Computed values

Q: What does r2SCAN+rVV10 give for the reaction Mo(NMe2)4 → Mo(NMe2)3* + NMe2* (Mo(NMe2)4 = tetrakis(dimethylamido)molybdenum) at a full inhibitor layer of (dimethylamino)trimethylsilane (bound by SiMe3(NMe2) → SiC5H14N* + ½ H2; 2.0 per nm²), less one molecule per cell, on clean (110) surface of tungsten (simulation cell cross-section 1.48 nm²)?
A: The reacting Mo-N distance at the transition state is 3.19 angstrom, the reacting Mo-W distance at the transition state is 2.84 angstrom and the reacting N-W distance at the transition state is 3.57 angstrom.

Task: estimate the r2SCAN+rVV10 result for the reaction N-H* + MoO2Cl2 → N-MoO2Cl* + HCl at a full inhibitor layer of butyltrihydroxysilane (bound by Si(nBu)(OH)3 + NH2* → SiC4H11O3* + NH3; 3.4 per nm²), less one molecule per cell, on a-Si3N4 slab terminated by NH2 (4.3 nm⁻²) and NH (4.3 nm⁻²) (simulation cell cross-section 1.16 nm²) (remark: an unconfirmed saddle; one patch of a glass that a learned potential made; the reference layer relaxed to a lower form; the slab has a lower form).
Answer: reacting Mo-N distance at the transition state 2.12 angstrom, TS N···H distance, shorter reacting contact 1.21 angstrom, larger reactive N-H separation at the transition state 1.38 angstrom, reacting Mo-Cl distance at the transition state 2.51 angstrom and reacting H-Cl distance at the transition state 2.99 angstrom